Within GGA-PBEsol, F_i at the asymmetric 70° GB (10 -6 -4 1)/(8 -6 -2 -9), hcp Ru (site ranked 1 of 79 by stability with a machine-learned interatomic potential (1 = most stable), 0.99 solute atoms/nm²) (remark: not checked against measurements; the solute changed the boundary's structure) is found to have a segregation energy relative to the most stable bulk Ru site (negative = bound) of -2.81 eV.